[r²SCAN] zircon-type ZrSiO₄, phosphorus interstitial: Bader charge of the P atom in charge state +3 = 2.45 e, Bader charge of the P atom in charge state +1 = 0.70 e, Bader charge of the P atom in charge state -1 = -0.49 e, Bader charge of the P atom in charge state -3 = -1.60 e